| formula | space group | system | method | E_vac − E_CBM [eV] | experiment |
|---|---|---|---|---|---|
| Ca3MnN3 | Cmcm, No. 63 | (111) surface, Ca termination above Ca and N, from the bulk band edges | r²SCAN | 2.4 | - |
| cubic FeSe2 | - | (100) surface, Se termination above Fe, from the bulk band edges | HSE | 4.4 | - |
| ZnO | P63mc | (10-10) surface, ending in ZnO over ZnO, from the bulk band edges | r²SCAN | 4.9 | ZnO (phase not stated): electron affinity 4.1 eV (from conduction band level relative to vacuum) |
| TeSe5 | C2, No. 5 | (20-1) surface, half a layer of Te termination above Se, from the bulk band edges | r2SCAN+rVV10 | 4.1 | - |
| Mg3Hf2ZrN6 | C2/m | (10-1) surface, ending in Mg3Hf2ZrN6 over Mg3Hf2ZrN6, from the bulk band edges | r²SCAN | 2.8 | - |
| CuGaTeS | Cc, No. 9 | (110) surface, Cu termination above Te, from the bulk band edges | r²SCAN | 4.0 | - |
| Mg2CdSeS2 | Cmc21 | (310) surface, ending in MgCdSeS over MgS, from the bulk band edges | r2SCAN+rVV10 | 3.7 | - |
| hexagonal BaTiO3 | P63/mmc, No. 194 | (10-12) surface, 2 O termination above BaO (out of Ba4O4), Ti and O, from the bulk band edges | HSE | 3.4 | BaTiO3 (P4mm): electron affinity 3.82 eV |